Computed values

[rev-vdW-DF2 on r2SCAN+rVV10 geometries] non-crystalline GeS₂, one Ne atom, at one cell's lowest site, centred 3.36 Å from the nearest atom of the undisturbed glass, closest contact Ne to Ge 3.40 Å (remark: not checked against measurements; a learned potential made the glass): dissolution energy (referenced to the free gas, negative if favorable) = -0.09 eV
[optB86b-vdW on r2SCAN geometries] NbAl3 [I4/mmm], Ir on Nb's site (remark: not checked against measurements): dissolution energy of Ir with elemental bulk Ir and Nb as reference states = 0.50 eV
[r2SCAN meta-GGA] IrSi [Pnma], Cu on Si's site (remark: not checked against measurements): dissolution energy of Cu with elemental bulk Cu and Si as reference states = 2.65 eV
[PBEsol on rescaled r2SCAN geometries] PtAl₂ [Fm3̄m], Br trapped at a vacancy of Pt, Br next to 8 Al, including the vacancy's formation, Br taken from HBr with release of H2, removed Pt referred to the pure element (remark: not checked against measurements): heat of solution without zero-point correction = 2.79 eV, solution energy including r2SCAN zero-point energy = 2.77 eV
[r2SCAN+rVV10 on rescaled r2SCAN geometries] WC [P6̄m2], Cl trapped at a vacancy of W, Cl next to 5 W and 5 C, host C displaced off the lattice sites, including the vacancy's formation, Cl taken from Cl2 gas, removed W referred to the pure element (remark: not checked against measurements): heat of solution without zero-point correction = 8.31 eV, solution energy including r2SCAN zero-point energy = 8.36 eV
[optB86b-vdW on r2SCAN geometries] RuTi [Pm-3m], Hf on Ru's site (remark: not checked against measurements; may not be converged with the cell's size): dissolution energy of Hf with elemental bulk Hf and Ru as reference states = 2.59 eV
[PBEsol on r2SCAN geometries] ZrSi₂ [Cmcm], Co-on-Si substitution (Co_Si), the lowest of the inequivalent sites, rich limits set by the pure elements or spontaneous vacancies, ignoring other compounds (remark: not checked against measurements): dissolution energy of Co from bulk Co (Zr-rich) = -0.37 eV, dissolution energy of Co from bulk Co (Si-rich) = 0.77 eV
[optB86b-vdW on r2SCAN geometries] Ta4N5 [I4/m], Bi on N's site, the lowest of the inequivalent sites (remark: not checked against measurements): solution energy of Bi relative to bulk Bi and N₂ = 8.74 eV
[r2SCAN+rVV10 on r2SCAN geometries] an extra La atom in hydrogenated amorphous silicon carbonitride (SiCN:H) with 21% H, charge +3, Fermi level at mid-gap, mean over cells' lowest sites (remark: not checked against measurements; the glass is a bond-switching model; the guest binds to a flaw of the glass in some cells; the glass settled further in some cells): insertion energy relative to bulk La = -0.92 eV, insertion energy relative to an isolated La atom = -5.13 eV
[RPBE on r2SCAN geometries] MoC [P6̄m2], Sn-on-C substitution (Sn_C), rich limits set by the pure elements or spontaneous vacancies, ignoring other compounds (remark: not checked against measurements): dissolution energy of Sn from bulk Sn (Mo-rich) = 7.78 eV, dissolution energy of Sn from bulk Sn (C-rich) = 8.15 eV
[HSE06 on r2SCAN geometries] an extra Hf atom in hydrogenated amorphous silicon nitride (SiN:H) with 20% H, charge +4, Fermi level at mid-gap, mean over cells' lowest sites (remark: not checked against measurements; the glass is a bond-switching model): insertion energy relative to an isolated Hf atom = -2.48 eV
[r2SCAN+rVV10] non-crystalline SnO₂, one Ne atom, at one cell's lowest site, centred 2.7 Å from the nearest atom of the undisturbed glass, closest contact Ne to O 2.73 Å (remark: not checked against measurements; a learned potential made the glass): dissolution energy (referenced to the free gas, negative if favorable) = -0.14 eV, ΔZPE of dissolution = 0.02 eV
[r2SCAN meta-GGA] V interstitial in a-Ir₄₅Ta₅₅, relaxed from the largest voids, mean over sites (remark: not checked against measurements; a learned potential made the glass): insertion energy relative to bulk V = 0.10 eV, solution energy at the easiest hop's saddle against bulk V = 1.41 eV
[r2SCAN on r2SCAN+rVV10 geometries] bond-switch-generated a-SiO₂ of normal density, one HCl molecule, at one cell's lowest site, centred 3.26 Å from the nearest atom of the undisturbed glass, closest contact H to O 2.01 Å (remark: not checked against measurements; the glass is a bond-switching model): dissolution energy (referenced to the free gas, negative if favorable) = -0.22 eV
[r2SCAN meta-GGA] ZrC [Fm-3m], interstitial B, most stable site, B next to 3 C and 1 Zr, B taken from B2H6 with release of H2 (remark: not checked against measurements): heat of solution without zero-point correction = 2.67 eV, ZPE-corrected solution energy = 2.35 eV
[r2SCAN meta-GGA] Ni₂Si [Pnma], Cu interstitial (Cuᵢ) (remark: not checked against measurements): heat of solution of Cu from bulk copper = 3.74 eV
[r2SCAN meta-GGA] Y interstitial in a-WSi₂, relaxed from the largest voids, mean over sites (remark: not checked against measurements; a learned potential made the glass): insertion energy relative to bulk Y = -1.15 eV
[PBEsol on r2SCAN geometries] an extra Zn atom in amorphous Ru70Ta30, relaxed from the largest voids, mean over sites (remark: not checked against measurements; a learned potential made the glass): insertion energy relative to bulk Zn = 0.09 eV
[r2SCAN+rVV10 on rescaled r2SCAN geometries] HfN [Fm-3m], interstitial I, most stable site, I takes a site of N and pushes that atom out, I next to 6 Hf and 12 N, host N displaced off the lattice sites, I taken from HI with release of H2 (remark: not checked against measurements; the lowest interstitial has a host atom off its site, which may take a high barrier to reach; the small cell strains the interstitial, raising its energy): heat of solution without zero-point correction = 14.20 eV, solution energy including r2SCAN zero-point energy = 14.23 eV
[r2SCAN+rVV10] amorphous SiOₓ with x = 1.5 (modelled as Si44O66), one N2 molecule, at one cell's lowest site, centred 3 Å from the nearest atom of the undisturbed glass, closest contact N to O 2.96 Å (remark: not checked against measurements; the glass is a bond-switching model; a lower site may be missing): dissolution energy (referenced to the free gas, negative if favorable) = -0.31 eV, ΔZPE of dissolution = 0.03 eV
[optB86b-vdW on r2SCAN geometries] Ta2C [P-3m1], Nb on Ta's site (remark: not checked against measurements): dissolution energy of Nb with elemental bulk Nb and Ta as reference states = 0.16 eV
[r2SCAN meta-GGA] HfB2 [P6/mmm], Ag on Hf's site (remark: not checked against measurements; may not be converged with the cell's size): dissolution energy of Ag with elemental bulk Ag and Hf as reference states = 6.08 eV
[optB86b-vdW on r2SCAN geometries] Nb₄N₃ [I4/mmm], Ge-on-Nb substitution (Ge_Nb), the lowest of the inequivalent sites, rich limits set by the pure elements or spontaneous vacancies, ignoring other compounds (remark: not checked against measurements): dissolution energy of Ge from bulk Ge (Nb-rich) = 2.99 eV, dissolution energy of Ge from bulk Ge (N-rich) = 0.98 eV
[r2SCAN+rVV10 on r2SCAN geometries] extra In atom in densified amorphous SiO₂, charge +2, Fermi level at mid-gap, mean over cells' lowest sites (remark: not checked against measurements; the glass is a bond-switching model): insertion energy relative to bulk In = 3.11 eV, insertion energy relative to an isolated In atom = 0.46 eV